Simulation summary

Cu₂HgO₄ [I4₁/amd, #141] | PBEsol | CBM effective mass: 1.58 m₀
CaGaAlS4 [P4/nbm] | r²SCAN | CBM effective mass: 0.39 m₀
NaLuBi₂O₆ [R3, #146] | PBEsol | CBM effective mass: 0.54 m₀
FrK₂I₂Br [Cm, #8] | PBEsol | CBM effective mass: 0.33 m₀